formula; symmetry; system; expt.; method; remark; result
Ba2ZrSnO6; Fm-3m; -; -; mBJ; doubtful; hole mass (harmonic mean over directions) 1.441 m_e
ScGaAl2N4; Cm; at 7.5 GPa; -; DFT-PBE; -; hole mass (harmonic mean over directions) 2.021 m_e
MgSc2SnO6; Imm2; -; -; DFT-PBEsol; -; hole mass (harmonic mean over directions) 1.169 m_e
CdAl2Te4; I-4; at 4 GPa; -; DFT-r2SCAN; -; hole mass (harmonic mean over directions) 0.283 m_e
Pb2AlNbO6; P4/mmm; -; -; DFT-PBEsol; -; hole mass (harmonic mean over directions) 0.442 m_e
MgScGaO4; R3m; -; -; DFT-PBEsol; -; hole mass (harmonic mean over directions) 1.440 m_e
3C-silicon carbide; -; -1% uniaxial strain along [001]; unstrained SiC (3C, F-43m): hole mass 0.45 m_e; vdW-DF-cx; -; "hole mass (harmonic mean over directions) 0.502 m_e; energy relative to the unstrained cell 1.053 meV/atom; uniaxial stress, positive in tension -3.160 GPa"
Zn4GeSiO8; I-4; +1% uniaxial strain along [110]; -; DFT-r2SCAN; doubtful; hole mass (harmonic mean over directions) 2.721 m_e
Mg2SSe; R-3m; +2.4% biaxial strain in the (11-20) plane; -; DFT-PBEsol; -; "hole mass (harmonic mean over directions) 0.385 m_e; energy relative to the unstrained cell 9.800 meV/atom; mean in-plane stress, positive in tension 3.367 GPa"
Sn2SeO3; R-3m; -; -; r2SCAN+rVV10; doubtful; hole mass (harmonic mean over directions) 2.121 m_e
NbVO5; Cm; -1.2% biaxial strain in the (001) plane; -; DFT-PBE; doubtful; hole mass (harmonic mean over directions) 2.282 m_e
Li2H2SeO5; P2_1; -; -; DFT-PBEsol; doubtful; hole mass (harmonic mean over directions) 6.385 m_e
MgZn3O4; Pmm2; at 10 GPa; -; DFT-PBEsol; doubtful; hole mass (harmonic mean over directions) 0.627 m_e
InGa3Se3S; P3m1; at 1.5 GPa; -; r2SCAN+D3(BJ); -; hole mass (harmonic mean over directions) 0.282 m_e
Al4PAs3; Pmm2; +2.25% biaxial strain in the (001) plane; -; r2SCAN+D3(BJ); -; hole mass (harmonic mean over directions) 0.278 m_e
Sc2GaAlN4; Imm2; -; -; DFT-PBEsol; -; hole mass (harmonic mean over directions) 0.327 m_e